{"formula": "(111)-oriented CuCsS4 surface", "sg": "#19", "xc": "r2SCAN+rVV10", "remark": "may be polar", "surface energy [J m⁻²]": 0.41}
{"formula": "Pt7CoN16", "sg": "#148", "xc": "r2SCAN", "K0 [GPa]": 305}
{"formula": "(110)-oriented Zn2CuPd6 surface", "sg": "#136", "xc": "r2SCAN", "surface energy [J m⁻²]": 1.68}
{"formula": "Au2Se3O10", "sg": "#36", "case": "Si(Se)", "xc": "the study of a defect (r2SCAN+rVV10, along one configuration coordinate)", "defect luminescence FWHM at 300 K [eV]": 0.32, "total Huang-Rhys (HR) factor of the defect centre": 3.8}
{"formula": "alpha-AlNaO2", "xc": "r2SCAN", "ΔHf [eV/atom]": -2.79, "measured": "AlNaO2 (Pna21): formation enthalpy -1133 kJ/mol (298 K)"}
{"formula": "Ta3ZrN6", "sg": "#11", "xc": "PBEsol", "volume per atom [A^3/atom]": 10.8}
{"formula": "CuAgS", "sg": "#62", "xc": "the study of doping limits (r2SCAN, against HSE06's band edges)", "n-type pinning energy below the CBM [eV]": 0.58, "lowest Fermi level attainable by p-type doping, referenced to the VBM [eV]": -0.28}
{"formula": "(210)-oriented Heusler SnFeRu2 surface", "xc": "r2SCAN+rVV10", "surface energy [J m⁻²]": 2.66}
{"formula": "(131)-oriented SnAl2Ti5 surface", "sg": "#69", "xc": "r2SCAN", "vacuum work function [eV]": 3.57}
{"formula": "CdTe", "xc": "the study of doping limits (r2SCAN+rVV10, against HSE06's band edges)", "n-type pinning energy below the CBM [eV]": -0.28, "lowest Fermi level attainable by p-type doping, referenced to the VBM [eV]": -0.25}
{"formula": "Sc2LaSi4", "sg": "#71", "xc": "r2SCAN", "computed band gap [eV]": 0.00}
{"formula": "Ni20La15P20O10Cl", "sg": "#79", "case": "no spin", "xc": "r2SCAN", "ΔHf [eV/atom]": -1.67}
{"formula": "BiInTe", "sg": "Pnma", "xc": "r2SCAN+rVV10", "mass per unit volume [g cm⁻³]": 7.23, "formation energy ΔEcp relative to the most competing phases [meV/atom]": -13, "cohesive energy of the solid [eV/atom]": 2.87}
{"formula": "ordered Cd0.8Zn0.2S", "sg": "#160", "xc": "HSE06", "computed direct gap Eg^dir [eV]": 2.23}
{"formula": "Sr8Ca15MgSb16", "sg": "Cm", "xc": "HSEsol", "ΔHf [eV/atom]": -1.16}
{"formula": "WBiO4", "sg": "#63", "xc": "r2SCAN", "volume per atom [A^3/atom]": 13.6}
{"formula": "La3HfO", "sg": "Pm-3m", "xc": "r2SCAN+rVV10", "mass per unit volume [g cm⁻³]": 7.87, "formation energy ΔEcp relative to the most competing phases [meV/atom]": 129, "cohesive energy of the solid [eV/atom]": 5.57, "DOS(EF) [per eV per atom]": 0.86}
{"formula": "(111)-oriented Pd3Co surface", "sg": "#221", "xc": "RPA, on RPBE's structures", "E_ads(H) from the RPA [eV]": -0.29}
{"formula": "SnZnF4", "sg": "#2", "xc": "the study of doping limits (r2SCAN+rVV10, against HSE06's band edges)", "lowest Fermi level attainable by p-type doping, referenced to the VBM [eV]": 1.44}
{"formula": "(101)-oriented Ga2Rh2Sr surface", "sg": "#70", "xc": "r2SCAN", "surface energy [J m⁻²]": 1.16}
{"formula": "InHg2AgTe4", "sg": "#121", "xc": "HSE06", "computed direct gap Eg^dir [eV]": 0.48}
{"formula": "Mg7Bi16LuO48", "sg": "#69", "xc": "r2SCANh", "magnetization M [μB per atom]": 0.00}
{"formula": "SnO", "sg": "#63", "xc": "r2SCAN+rVV10", "ΔHf [eV/atom]": -1.23, "measured": "SnO (P4/nmm): formation enthalpy -68.4 kcal/mol (single crystal, 298 K)"}
{"formula": "Bi11MnF36", "sg": "C2", "xc": "r2SCAN0", "remark": "the magnetic order is undecided", "maximum local magnetic moment [μB]": 3.30, "net magnetization [T]": 0.08}
{"formula": "SmRhO3", "sg": "Pnma", "xc": "r2SCAN", "remark": "4f moments left out", "magnetization M [μB per atom]": 0.00}
{"formula": "Pt2TlS3", "sg": "#164", "xc": "HSE06", "computed band gap [eV]": 1.77}
{"formula": "Hf4Fe3Cu", "sg": "P4/mmm", "xc": "r2SCAN", "shear modulus G [GPa]": 67, "E [GPa]": 174}
{"formula": "ZrIn16Pb7O40", "sg": "#42", "xc": "r2SCAN", "mass per unit volume [g cm⁻³]": 7.00, "formation energy ΔEcp relative to the most competing phases [meV/atom]": 49, "cohesive energy of the solid [eV/atom]": 4.35}
{"formula": "monoclinic TaLaO4", "xc": "r2SCAN", "energy of the self-trapped hole level above the valence band maximum [eV]": 1.92, "energy gain upon hole self-trapping [eV]": 0.696}
{"formula": "Sm2Rh3Ga", "sg": "R-3m", "xc": "r2SCAN", "remark": "4f moments left out", "magnetization M [μB per atom]": 0.00}
{"formula": "(11-23)-oriented CdS surface", "sg": "#186", "xc": "r2SCAN", "remark": "may be polar", "surface energy [J m⁻²]": 0.57}
{"formula": "(33-1)-oriented Zn3TeS2 surface", "sg": "#9", "xc": "r2SCAN+rVV10", "surface energy [J m⁻²]": 0.56}